Simulation summary

Bi₂Ni₄ZrHf₂Sb₂ (I4̄2m), at T = 600 K; r²SCAN; frequency below which heat is carried (50%) 44 cm-1; frequency below which heat is carried (90%) 113 cm-1
ordered Hf₀.₇₅Zr₀.₂₅O₂ (P1), at T = 600 K; r²SCAN; frequency below which heat is carried (50%) 69 cm-1; frequency below which heat is carried (90%) 357 cm-1
SrZr(BO3)2 (R-3), at 600 K; r²SCAN; frequency below which heat is carried (50%) 66 cm-1; frequency below which heat is carried (90%) 220 cm-1
Ca₂BaSi₃O₉ (P1̄), at T = 600 K; r²SCAN; frequency below which heat is carried (50%) 52 cm-1; frequency below which heat is carried (90%) 261 cm-1